DFT results

With SevenNet-l3i5 (machine-learned potential), we obtain for SnTi2Ba3O9 [Cmm2] (under uniaxial strain of -1.2% in the [010] direction) an average volume per atom of 13.8 Å^3/atom. As measured, FePd (disordered fcc, Fm-3m) has a saturation moment per atom of 1.5 μB (298 K, atomically disordered). With r2SCAN+rVV10, we obtain for L10 iron palladium [P4/mmm] a net magnetization of 1.75 μ_B/atom. Calculations on W3TaSe8 [Pmm2] with PBE+D3(BJ) (remark: doubtful) yield a density of states within about 0.4 eV of the Fermi energy of 0.259 states/eV per atom. With LDA, we obtain for BiFeSrBaO6 [F-43m] (biaxial ε∥ = +1.2%, (001) plane) (remark: not the ground state) a calculated bandgap of 0.00 eV. Calculations on B2 rubidium bromide (under uniaxial strain of +1.5% in the [110] direction) with PBE (remark: doubtful) yield a reciprocal of the direction-averaged inverse hole effective mass of 1.300 m_e. As measured, FeCo (Pm-3m) has an ordered moment of 2.9 μB (for Fe, ordered alloy, neutron diffraction and magnetometer). Calculations on B2 FeCo [Pm-3m] with LDA yield a density of states within about 0.2 eV of the Fermi energy of 0.940 states/eV per atom, a mean magnitude of the group velocity on the Fermi surface of 3.090 10⁵ m/s, a spin polarization near the Fermi level of -64.89 % and a highest spin moment of any atom of 2.528 μ_B. Calculations on rock-salt rubidium hydride with PBEsol yield a Hill shear modulus of 9.12 GPa, a Young's modulus (Voigt–Reuss–Hill average) of 22.00 GPa, an elastic stiffness c11 of 28.19 GPa, an elastic stiffness c12 of 4.58 GPa and an elastic stiffness c44 of 7.67 GPa. With LDA, we obtain for W4RbCsS12 [F-43m] an average volume per atom of 25.9 Å^3/atom. With PBEsol, we obtain for VNbO5 [Cm] (biaxial ε∥ = -1.6%, (001) plane) a length of lattice vector a of 12.10 Å, a lattice parameter b of 3.642 Å, a lattice constant c of 4.049 Å, a D_calc of 4.166 g/cm^3, a mean NN distance of 1.758 Å and a smallest first-neighbour distance of niobium of 1.771 Å. Calculations on cubic ruthenium diselenide with PET-OMat-S (machine-learned potential) yield a lowest zone-centre optic mode frequency (negative when imaginary) of 118.8 1/cm. Calculations on Mo2Ti2C3 [R3m] with PBEsol yield an average volume per atom of 11.1 Å^3/atom. Calculations on CoFeLa2O6 [C2/c] with PBEsol yield a net magnetization of 0.44 μ_B/atom. With B3LYP, we obtain for NiPtK4H4 [P4/mmm] a calculated bandgap of 1.24 eV. Calculations on Mo2W2STe7 [Pm] with HSE06@PBE yield a calculated bandgap of 1.13 eV. Calculations on Mn2Sc2N3Cl3 [P-6m2] with PET-OMat-S (machine-learned potential) yield a Hill shear modulus of 21.73 GPa, a Young's modulus (Voigt–Reuss–Hill average) of 57.18 GPa, an elastic stiffness c11 of 142.4 GPa, an elastic stiffness c12 of 85.49 GPa, an elastic stiffness c13 of 18.55 GPa and an elastic stiffness c33 of 45.22 GPa. Calculations on a two-dimensional (2D) nanosheet of arsenic (As) (uniaxially strained in-plane by +3%, normal to a shortest lattice vector) with PBEsol yield a reciprocal of the direction-averaged inverse hole effective mass of 0.072 m_e, a strain energy of 1.153 meV atom⁻¹ and a uniaxial stress (tension positive) of 0.303 N/m.